According to the relaxation of a second structure type (r2SCAN), orthorhombic calcium chloride (CaCl2) [Pbcn, No. 60] has a calculated change of the functional's gap to the rutile form of -0.28 eV and a change of volume to the rutile form of 2.5 %.
According to the relaxation of a second structure type (r2SCAN), PbBr2 [Fm-3m] has a calculated change of the functional's gap to the rutile form of -0.19 eV and a change of volume to the rutile form of 15.8 %.